DFT results

Calculations on SnSSe (Se/Sn/S, bottom to top) atop monolayer ZrSe2, AbC BaC stacking (sites lettered from the bottom, anions in capitals, strained to a common lattice) with HSE06 on r2SCAN+rVV10 geometries (remark: not checked against measurements) yield an E_VBM(Γ) − E_vac (top side) of -6.467 eV, a VBM weight on layer 1 from the bottom of 99 %, a VBM weight on layer 2 from the bottom of 1 %, a CB edge position (M point) vs. top vacuum level of -5.454 eV, a CBM weight on layer 1 from the bottom of 78 % and a CBM weight on layer 2 from the bottom of 22 %.
With optB86b-vdW, we obtain for a bilayer of α-In2Se3-type Al2Se3 (fourfold side down) in AbBcA CbBaC stacking (sites lettered from the bottom, anions in capitals) (remark: not checked against measurements; rough, as the gap is nearly or fully closed) a valence-band maximum (VBM) vs. vacuum above the slab of -6.591 eV and a conduction band minimum relative to the top vacuum level of -6.507 eV.